crystal; symmetry; experiment; theory; formation energy [eV per atom]
VTe2; C2/m; -; r2SCAN+rVV10; -0.4
MnTi2O5; Cmcm; -; HSE; -2.9
potassium struvite (KMgPO₄·6H₂O); -; formation enthalpy = -3724.3 kJ/mol for KMgPO4(H2O)6 (298 K); r²SCAN; -1.5
trigonal Ge₃TeSe₂; P3m1, #156; -; rev-vdW-DF2; -0.2
trigonal Ba₂(BO₃)Br; P3̄m1, #164; -; r²SCAN; -3.0
orthorhombic magnesium orthoborate; Pnnm, #58; -; r2SCAN+rVV10; -2.9
monoclinic Cs₂GeTe₄; P2₁/c, #14; -; HSEsol; -0.7
trigonal SrZn₂P₂; P3̄m1, #164; -; r²SCAN; -0.8
orthorhombic CuTaS₃; Pnma, #62; -; HSE06+D3; -0.9
Sc2Al; P63/mmc; -; revTPSS; -0.4
Cu3AsSe2S2; C2; -; r2SCANh; -0.3
corundum-type indium sesquioxide; R3̄c, #167; formation enthalpy = -925.92 kJ/mol (α, 298 K); r2SCAN+rVV10; -1.9